gaseous Pt(allyl)2 / PBE0-D3(BJ) / shortest Pt-C distance (centre to ligand): 2.100 Å / longest Pt-C distance (centre to ligand): 2.153 Å / intrinsic atomic orbital charge on the central Pt: 0.67 e / Bader charge on the central Pt: 0.31 e
gaseous Pt(CO)2(NH3)⁻, doublet, in loosely held pieces, anion of: amminedicarbonylplatinum / ωB97X-D3(BJ) / shortest Pt-C distance: 1.884 Å / Pt-N distance: 3.596 Å